Simulation summary

Within HSE06, Mg₄Ag₃AuSb₄ (No. 120) is found to have a theoretical energy band gap of 0.11 eV.
La₄RhH₁₂ (No. 229) was studied in r2SCAN, where its ΔEf equals -0.52 eV atom⁻¹.
Within PBEsol, the (101̄4) facet of ScHf₃Be₄Ge₄ (No. 164) is found to have a vacuum work function of 4.46 eV.
Sc₂TcAu (No. 123) was studied in r2SCAN, where its magnetic moment per atom equals 0.00 Bohr magnetons per atom.
AgInTe2 (I-42d) was studied in HSE06, where its theoretical Eg^dir equals 1.00 eV. In the lab, AgInTe2 (I-42d) shows a smallest direct gap of 1.12 eV (300 K, absorption).
Within HSE06, Ag3SbSe4 (Pmn21) is found to have a theoretical Eg^dir of 0.68 eV, a D_calc of 5.64 g/cm3 and a decomposition energy ΔEd (compound minus competing phases) of -11 meV/atom.
Ta₄WPd₃Se (No. 129) was studied in r2SCAN, where its magnetic moment per atom equals 0.00 Bohr magnetons per atom.
Ba7Ru2O12 (P21212) was studied in HSE06, where its theoretical Eg^dir equals 2.82 eV.
Within r2SCAN+U, the (131) facet of orthorhombic Bi₂MoO₆ is found to have a specific surface energy of 0.56 J m-2.
Within r2SCAN, quasi-harmonic to first order, Ge₃N₄ (No. 159) is found to have an αV/3 at 300 K (r2SCAN) of 1.8 10⁻⁶/K, a linear thermal expansivity α averaged from 300 K to 1000 K using the r2SCAN meta-GGA of 3.2 10⁻⁶/K, a mode-averaged Grüneisen parameter at 300 K calculated with the r²SCAN functional of 0.46 and a thermal pressure coefficient αK_T at 300 K calculated with r²SCAN of 1.00 MPa/K.
CdSb₂ (No. 14) was studied in Boltzmann equation in r2SCAN+rVV10, where its relative coherence contribution to the lattice thermal conductivity at 300 K (BTE, r2SCAN) equals 4.22 %, its κph anisotropy ratio (max/min, 300 K, r2SCAN-BTE) equals 1.48, its smallest principal value of the lattice thermal conductivity tensor at 300 K from the Boltzmann transport equation with r²SCAN equals 2.17 W m⁻¹ K⁻¹, its average relative linewidth ⟨Γ/ω⟩ at 300 K from the r2SCAN phonon Boltzmann equation equals 2.03 % and its average lattice thermal conductivity at 300 K from the Boltzmann transport equation with r2SCAN equals 2.58 W m⁻¹ K⁻¹.
Within r2SCAN+U, BaNi₂F₆ (No. 62) is found to have a mean atomic volume of 13.9 Å³ per atom.